{"formula": "aqueous GeH(GeH3)(OH)–H + F⁻ reaction (Ge–H scission, cluster model of germanium)", "case": "extra explicit waters: 3, etchant: 1 M, mechanism: associative", "xc": "LC-ωPBE-D3(BJ)/SMD//B3LYP-D4", "remark": "this method missed its lab check; the change with temperature is unreliable; rough, as its top isn't a saddle; ωB97M-V's barriers for Ge and SiGe are far above those from measured etch rates", "log10 of the Eyring rate constant per bond (s⁻¹) at 80 °C and 1 M etchant": -11.9}
{"formula": "the aqueous cleavage of the Si-Si bond of Si(SiH3)2(OH)-SiH3 (a cluster model of silicon) by water", "case": "2 further explicit waters, in pure water, direct path with no adduct", "xc": "LC-ωPBE-D3(BJ)/SMD//B3LYP-D4", "remark": "this method missed its lab check; the change with temperature is unreliable", "log₁₀(k_TST/s⁻¹) per bond (pure H₂O, 80 °C)": -8.6, "log₁₀(k_TST/s⁻¹) per bond (pure H₂O, 160 °C)": -6.3}
{"formula": "the aqueous cleavage of the As-O bond of As(OH)2-OAs(OH)2 (a cluster model of the native oxide of a III-V compound of As) by F⁻", "case": "3 further explicit waters, etchant at 1 mol/L, associative path", "xc": "ωB97M-V/C-PCM//B3LYP-D4", "remark": "this method missed its lab check; the change with temperature is unreliable", "log10 of the Eyring rate constant per bond (s⁻¹) at 80 °C and 1 M etchant": 3.6}
{"formula": "aqueous cleavage of the Hf-O bond of Hf(OH)3-OZr(OH)3 (a cluster model of doped or mixed HfO2) by HF with H3O⁺", "case": "pathway with the new ligand coordinating to the metal first, 3 additional explicit waters, preformed etchant complex at 1 mol/L", "xc": "PBE0-D3(BJ)/SMD//B3LYP-D4", "remark": "this method missed its lab check; the change with temperature is unreliable; another path, with a much lower barrier, may be taken instead; the metal has fewer neighbors than in many solids, so may react far more easily than its film; the metal may hold too few waters; ωB97M-V's barriers on metals are below measured ones; forms with a further bridge, which can be much lower, were left out", "decadic logarithm of the Eyring–Polanyi rate per bond in s⁻¹ at 80 °C with the pre-formed etchant complex at 1 mol dm⁻³": 3.2}